{"formula": "Sc2Co3Ga", "sg": "P6_3/mmc", "case": "(10-12) face", "xc": "DFT-r2SCAN", "work function [eV]": 3.29}
{"formula": "Ru2VIn", "sg": "Fm-3m", "case": "(311) surface", "xc": "r2SCAN+rVV10", "work function [eV]": 4.24}
{"formula": "LaIr2Si", "sg": "I4_1/amd", "case": "(118) face", "xc": "DFT-r2SCAN", "work function [eV]": 3.86}
{"formula": "CrW2N3", "sg": "Cmcm", "case": "(110) surface", "xc": "DFT-r2SCAN", "work function [eV]": 4.93}
{"formula": "Pd2AlO6", "sg": "Pbcn", "case": "(120) face", "xc": "DFT-r2SCAN", "work function [eV]": 7.15}
{"formula": "Hf2W3Ru", "sg": "R-3m", "case": "(01-15) surface", "xc": "DFT-r2SCAN", "work function [eV]": 4.06}
{"formula": "Sr3NTe", "sg": "Cmcm", "case": "(100) face", "xc": "DFT-r2SCAN", "work function [eV]": 2.23}
{"formula": "FeIr4", "sg": "I4/m", "case": "(121) face", "xc": "DFT-r2SCAN", "work function [eV]": 5.31}
{"formula": "tantalum hemicarbide", "sg": "R-3m", "case": "(10-14) face", "xc": "DFT-r2SCAN", "work function [eV]": 4.41}
{"formula": "Sc2HfCO2", "sg": "P63/mmc", "case": "(10-12) surface", "xc": "DFT (LDA)", "work function [eV]": 3.35}
{"formula": "CsAu3Ga4", "sg": "P4/mmm", "case": "(001) face", "xc": "r2SCAN+rVV10", "work function [eV]": 1.57}
{"formula": "HfPd", "sg": "Cmcm", "case": "(001) face", "xc": "DFT-r2SCAN", "work function [eV]": 4.11}
{"formula": "RbSc3Th2Se6", "sg": "P-3m1", "case": "(01-13) face", "xc": "DFT-r2SCAN", "work function [eV]": 2.85}
{"formula": "Pt3Sb", "sg": "I4/mmm", "case": "(114) face", "xc": "DFT-r2SCAN", "work function [eV]": 5.12}
{"formula": "Ir5Ge3", "sg": "R-3m", "case": "(0001) face", "xc": "DFT-r2SCAN", "work function [eV]": 5.22}
{"formula": "Th3NiPt2", "sg": "Cmcm", "case": "(311) face, treated as non-magnetic", "xc": "DFT-r2SCAN", "work function [eV]": 3.22}
{"formula": "Zr5Ag2H8", "sg": "I4/mmm", "case": "(001) face", "xc": "DFT-PBEsol", "work function [eV]": 4.46}
{"formula": "zirconium monogermanide", "sg": "Cmcm", "case": "(101) face", "xc": "DFT-r2SCAN", "work function [eV]": 4.13}
{"formula": "Na8Ta9N18", "sg": "C2/m", "case": "(22-1) face", "xc": "DFT-r2SCAN", "work function [eV]": 2.67}
{"formula": "Ti2TcFe", "sg": "P4/mmm", "case": "(101) face", "xc": "DFT-r2SCAN", "work function [eV]": 4.04}
{"formula": "HfNi4As2", "sg": "P4_2/mnm", "case": "(211) face, treated as non-magnetic", "xc": "DFT-r2SCAN", "work function [eV]": 4.57}
{"formula": "titanium monosulfide", "sg": "P4/nmm", "case": "(001) face", "xc": "r2SCAN+rVV10", "work function [eV]": 3.87}
{"formula": "Ac3BiO", "sg": "Pm-3m", "case": "(310) face", "xc": "r2SCAN+rVV10", "work function [eV]": 2.72}
{"formula": "CaNd2Os3Si9", "sg": "Cmmm", "case": "(110) surface", "xc": "DFT-r2SCAN", "work function [eV]": 3.39}